- PtTe6 [R-3, no. 148]: r²SCAN+rVV10, from the Fermi surface ⟨ω_p⟩ 5.60 eV
- HgAuCu [F-43m, no. 216]: r²SCAN+rVV10 plasma frequency along the a axis 8.24 eV, b-axis plasma energy ħω_p 8.24 eV, ω_p,c 8.24 eV, ħω_p (largest principal component) 8.24 eV
- tungsten(VI) oxide (WO3) [P21/c, no. 14], (001) facet: r2SCAN surface energy 0.42 J/m²
- Ca2AgSc2Ge2O12As [I41/acd, no. 142]: r2SCAN ρ 4.62 g/cc, energy relative to the most stable decomposition products 7 meV/atom, cohesion energy 5.53 eV atom⁻¹
- LiMg2Nb3B12 [P6/mmm], spin-orbit: if heavy: isotropic Eliashberg theory in r²SCAN isotropic Eliashberg T_c (r2SCAN, SOC-corrected where applicable) 0.3 K
- V4S7 [P21/m, no. 11]: r2SCAN (remark: the magnetic order is undecided) max. atomic moment 1.43 Bohr magnetons, volume magnetization μ_0M 0.26 T, modulus of the electron spin polarization P(E_F) 100 %, energy of the lowest non-ferromagnetic order relative to the ferromagnetic state 3 meV per magnetic atom
- SiB2O5 [P212121, no. 19]: HSE06 calculated bandgap 8.36 eV
- Zn2Pt4Ca2Sr3P6 [P-3m1, no. 164]: r2SCAN E_f -1.12 eV atom⁻¹